DFT results

2 ML of pseudomorphic Nb on Mo(110) | r²SCAN+rVV10 (remark: the added element's arrangement is assumed) | workfunction: 4.8 eV
bare Cu(111), C atom (bonded to F and 2 C, and to Cu of the surface; one of 2 alike) of intact adsorbed hexafluorobutadiene, coverage 1.14 per nm² | PBEsol ΔSCF on r²SCAN+rVV10 geometries (remark: its lab check passed, but had no case like this) | C 1s BE (vs. EF, one-point calibration to experiment): 286.29 eV
Ge [Fd-3m], under a constant hydrostatic pressure of 8 GPa, in tension along [100], other stresses relaxed, stress and strain counted from the hydrostatic state | r²SCAN (remark: past the first instability in r2SCAN) | length of the most stretched Ge–Ge bond at 22.5% tensile strain: 2.501 angstrom | length of the most stretched Ge–Ge bond at 23.5% tensile strain: 2.505 angstrom | length of the most stretched Ge–Ge bond at 25% tensile strain: 2.511 angstrom | length of the most stretched Ge–Ge bond at 27.5% tensile strain: 2.517 angstrom
oxygen vacancy in 5:1:3 amorphous In-Ga-Zn oxide (In:Ga:Zn cation ratio), 168-atom sample no. 1, Fermi level at the conduction band minimum, against ½O2 | r²SCAN (remark: a learned potential made the glass; not checked against measurements; corrected for the glass's own relaxation) | formation energy E^f[X^q] of the lowest-energy site, q = +2: 1.40 eV
HN(CH₃)₂ adsorbed on the Ru (0001) facet | rev-vdW-DF2 | smallest bond length between N of the adsorbate and Ru of the surface: 2.24 angstrom | d_C–N of the adsorbed species: 1.48 angstrom
Cl-covered Ti(0001) (0.8 Cl atoms per nm² on the terrace), etch step *Ti + *Cl → TiCl(g) (the Ti is an adatom, and takes Cl from the terrace), 1.19 nm² cell | r²SCAN+rVV10 (remark: r2SCAN+rVV10's magnetism here may be an artefact; the saddle may be that of another motion) | Ti-Cl separation at the saddle point (bond formed in the reaction): 3.99 angstrom | Ti-Cl distance at the transition state, a bond that the reaction breaks, shorter of two: 2.44 angstrom | Ti–Cl distance at the saddle point, longer of two bonds broken by the reaction: 3.15 angstrom | lower bound on the imaginary-mode wavenumber of the transition state: 77 cm-1
HZO [Pc, monoclinic], vacancy–vacancy complex (V_O–V_Zr), polar orthorhombic phase, Hf and Zr in alternate (001) planes, charge -2, on the O site with 2 Zr at 2.04 to 2.16 Å and 1 Hf at 2.13 Å, atom: O with 2 Hf at 2.06 to 2.08 Å and 1 Zr at 2.12 Å, 2.3 Å from the defect | r²SCAN | net Bader charge on O in the ground state: -1.26 e | O Bader charge variation ΔQ with respect to the perfect lattice: 0.08 e
Hf₀.₅Zr₀.₅O₂:Y (Pca2₁, 6.25% cation-site substitution, 1.56% of O sites vacant for charge balance), (001) film at +2% biaxial strain, one quasi-random Hf15Zr15Y2O63 cell, uniform polarization reversal with the polar and spacer layers swapping roles | r²SCAN (remark: not checked against measurements) | total energy change on polarization reversal with the dopant configuration frozen: 7.4 meV per formula unit | spontaneous polarization Ps (half the switched charge along c): 38.3 μC/cm2
SiGe (F-43m) with Al on 3.7% of the Ge sites (8.7×10²⁰ cm⁻³), ordered alloy, periodic array of neutral dopants, at the undoped r2SCAN lattice, no spin-orbit coupling | HSE06 on r²SCAN geometries (remark: this method missed its lab check) | calculated doping-induced band gap change between the host-like band edges: -0.094 eV
hexagonal lanthana, vacancy on the oxygen sublattice (V_O), charge +1, spin 1/2, on the O site with 6 La at a mean 2.73 Å, about D3d symmetry, nucleus: O with 4 La at 2.37 to 2.40 Å, 2.4 Å from the atom with the most spin, mean of 6 alike | PBEsol on HSE06 geometries | ¹⁷O A_iso: -1.38 MHz | anisotropic ¹⁷O hyperfine coupling constant b (A∥ = a + 2b): -0.26 MHz | ¹⁷O CQ: -0.46 MHz | atomic spin population (Voronoi partitioning): 0.002 electrons
intermediate of the gas-phase ligand exchange Mo(N(CH3)2)4 + SiH2Cl2 → Mo(N(CH3)2)3Cl + SiH2ClN(CH3)2, singlet, with both the old and the new bonds, off the path | PBE0-D3(BJ)//ωB97X-D3(BJ) (remark: not checked against measurements) | enthalpy change from the free reactants at 298 K: -23.2 kJ/mol
clean (111) facet of Pt, reaction [C6H15O3Si]* + Ru(tmm)(CO)3 → [C6H15O3Si]Ru(tmm)(CO)2* + CO (Ru(tmm)(CO)3 = tricarbonyl(trimethylenemethane)ruthenium) at a full inhibitor layer of trimethoxy(propyl)silane (bound by Si(nPr)(OMe)3 → SiC6H15O3* + ½ H2; 1.8 per nm²), 1.67 nm² cell | r²SCAN+rVV10 (remark: not checked against measurements; an unconfirmed saddle) | apparent barrier (transition state vs. separated reactants): 1.28 eV | Ea from the adsorbed state: 1.87 eV
surface step IrCl(CO)₃* + O* → IrCl(CO)₂* + CO₂* on the (111) face of iridium | RPBE//rev-vdW-DF2 (remark: this method puts whole depositions too far uphill) | ΔE_rxn (species adsorbed separately): -0.42 eV
4H-silicon carbide, carbon-site boron (B_C), 4H polytype, quasi-cubic (k) C site, charge -1, no free-carrier scattering, 1e20 defects/cm³, averaged over directions | r²SCAN + T-matrix and Boltzmann transport (remark: this method missed its lab check on dopants that give free carriers; the defect's scattering is probably a little low; the change in the bonds probably reaches beyond the atoms calculated) | LTC at 300 K with the defect modelled solely by changes in interatomic force constants: 395 W m⁻¹ K⁻¹
the aqueous cleavage of the Ge-Ge bond of Ge(GeH3)F2-GeH3 (a cluster model of germanium) by HF2⁻, 3 further explicit waters, etchant at 1 mol/L, associative path | ωB97M-V/C-PCM//B3LYP-D4 (remark: this method missed its lab check) | Gibbs energy change ΔG for forming the prereaction complex from the separated reactants at 25 °C: 18.3 kJ/mol | free energy of intermediate 1 (adduct) at 25 °C with respect to the separated reactants: 13.0 kJ/mol | ΔG(IM2) relative to isolated reactants (bond cleaved, new group on central atom, T = 25 °C): 118.9 kJ/mol | free energy of the third transition state (2 hydrogen transfers) relative to the isolated reactants at 25 °C: 118.9 kJ/mol | relative free energy of the product complex (PC) at 25 °C, with the sum of the isolated reactants set to zero: -14.5 kJ/mol
YRh₃Si₂ [Imma, orthorhombic], r2SCAN structure, axes c < a < b | HSE06 + Boltzmann transport with a constant relaxation time (remark: the same calculation in r2SCAN missed its lab check on Hall coefficients for a constant mean free path; a component's sign depends on the scattering that is assumed; so anisotropic that a polycrystal's value can lie far from the mean) | ordinary RH (B ∥ a, B → 0, 295 K): 17.3 ×10⁻¹⁰ m³/C | ordinary Hall coefficient R0 at 295 K in a weak field parallel to b (negative for electron-like carriers): 39.1 ×10⁻¹⁰ m³/C | ordinary Hall resistivity per unit field ρH/B at 295 K for weak B along c (negative for electron-like conduction): 46.3 ×10⁻¹⁰ m³/C | 295 K ordinary Hall coeff. (low field, avg. over directions, − for electrons, + for holes): 34.3 ×10⁻¹⁰ m³/C
amorphous Ga2O3, Ga atom (bonded to 5 O; 3.14 Å from the defect) at interstitial H (charge -1; as H on metal; nearest metals Ga at 1.5 Å, Ga at 2.7 Å, Ga at 2.9 Å, Ga at 3.1 Å and Ga at 3.4 Å) | HSE06 on r²SCAN geometries (remark: such values missed their lab check; a learned potential made the glass; usually not the lowest form at this charge) | ⁷¹Ga quadrupolar coupling constant C_Q: -6.8 MHz
amorphous InGaZnO₄ quenched at 3 K/ps, O atom (bonded to 3 In; 3.12 Å from the defect) at interstitial H (charge -1; as a hydroxyl; nearest metals Ga at 2.4 Å, Ga at 2.4 Å, In at 2.6 Å, In at 2.7 Å and In at 2.9 Å) | r²SCAN (remark: not checked against measurements; a learned potential made the glass; metals trap two of the electrons, and in HSE06 such forms are almost never as stable as charge +1; without the cell's charged background, about 0.2 eV higher per unit of positive charge; with the core hole its sign may differ) | initial-state oxygen 1s core-electron binding energy minus its mean value in the film without defects: -0.68 eV | O 1s binding energy shift in the initial-state approximation, relative to the same atom without the defect: 0.04 eV
a-In–Ga–Zn–O with cation ratio In:Ga:Zn = 10:1:1, O atom (bonded to 3 In and 1 Ga; to 2 In and 1 Ga without the defect; 2.83 Å from the defect) at an O vacancy holding one H (charge -1; as H on metal; the missing O was bonded to 2 In and 1 Ga; nearest metals Ga at 2.0 Å, In at 2.7 Å, In at 3.0 Å, In at 3.1 Å and In at 3.4 Å) | r²SCAN (remark: such values missed their lab check; a learned potential made the glass; it may ionize in a larger cell; metals trap two of the electrons, and in HSE06 such forms are almost never as stable as charge +1; includes a lasting rearrangement of the glass) | oxygen-17 quadrupolar coupling C_Q: 2.35 MHz | asymmetry parameter of the nuclear quadrupole interaction: 0.70
gas-phase dissociative electron attachment e⁻ + SnMe3(CF3) → SnMe3 + CF3⁻ | ωB97M-V//ωB97X-D3(BJ) (remark: not checked against measurements) | Eth (thermochemical, 0 K): 1.29 eV
monoclinic HfO2 [P21/c], interstitial Ar, with the pure elements as reservoirs | r²SCAN with HSE06 band edges (remark: a lower state may be missing; not checked against measurements) | formation energy with the Fermi level at midgap: 6.80 eV | most stable charge state with the Fermi level at midgap: 0.00 e
Cl in place of one Rh atom 5.2 Å below the Rh(110) surface | r²SCAN+rVV10 on rescaled rev-vdW-DF2 geometries (remark: the same calculation in rev-vdW-DF2 missed its lab check on pure metals) | substitution energy of Cl for Rh (Cl referenced to gas-phase HCl minus ½ H₂, Rh to solid Rh): 3.46 eV
the reaction CH2NH2* → CH2NH* + H* on Al-terminated Al3Ta(110) | harmonic transition-state theory on rev-vdW-DF2 (remark: this method missed its lab check on barriers) | base-10 logarithm of the forward reaction rate constant in s⁻¹ at 200 °C: 3.2 | base-10 logarithm of the forward reaction rate constant in s⁻¹ at 300 °C: 4.9 | base-10 logarithm of the forward reaction rate constant in s⁻¹ at 400 °C: 6.1 | log10(k_rev/s⁻¹) at 300 °C, per site at unit coverages: 9.0
a-InGaO (In:Ga = 1:5), O atom (bonded to 3 Ga; 3.99 Å from the defect) at an O vacancy holding one H (charge +1; as H on metal; the missing O was bonded to 3 Ga; nearest metals Ga at 1.8 Å, Ga at 1.8 Å, Ga at 2.2 Å, Ga at 3.5 Å and Ga at 3.9 Å) | HSE06 on r²SCAN geometries (remark: such values missed their lab check; a learned potential made the glass) | oxygen-17 quadrupolar coupling C_Q: 5.24 MHz